the reaction HCOOH* → HCO* + OH* on Rh(211) precovered with 1.7 hfac per nm², 1.78 nm² cell, hfac: hexafluoroacetylacetonate by optB88-vdW//rev-vdW-DF2 (remark: the same calculation in rev-vdW-DF2 missed its lab check on clean surfaces' barriers; the layer has a lower arrangement that the search missed; the search may have missed a lower arrangement of the layer; any barrier to entering the layer is left out) => energy of the transition state relative to the gas-phase reactant -0.43 eV
dissociation of adsorbed H2 into 2 H adatoms on Mo(110) with PF3 preadsorbed at 3.6 nm⁻², 1.12 nm² cell by r2SCAN+rVV10//rev-vdW-DF2 (remark: the same calculation in rev-vdW-DF2 missed its lab check on clean surfaces' barriers; any barrier to entering the layer is left out; the top lies below the separated reactants or products) => energy of the transition state relative to the gas-phase reactant -0.51 eV
the reaction CH3CH2OH* → CH3CHOH* + H* on Ru(0001) precovered with 5.9 Cl per nm², 1.02 nm² cell by RPBE//rev-vdW-DF2 (remark: any barrier to entering the layer is left out) => energy of the transition state relative to the gas-phase reactant 1.10 eV